First-principles data

Crystal, Space group, Theory, Result
VWRhPt, "Pmmm, no. 47", GAM, N(E) within ~0.2 eV of EF 0.589 states/eV per atom; mean carrier speed at the Fermi energy 5.256 10⁵ m/s; G_VRH 157.2 GPa; aggregate Young's modulus Y (VRH) 390.8 GPa; Poisson's ratio (Hill) 0.243; longitudinal wave velocity of the polycrystalline aggregate 5.514 km/s
In4AlAs4Sb, "R3m, no. 160", DFT-HSE06, theoretical energy gap 0.5 eV
GeTe2 (germanium ditelluride), "P-3m1, no. 164", rVV10, frequency of the lowest Γ-point optical mode (negative values denote imaginary frequencies) 100.3 cm^-1
Ti6Mo2Cu3Ni, I4mm, r²SCAN+rVV10, formation energy per atom -0.1 eV/atom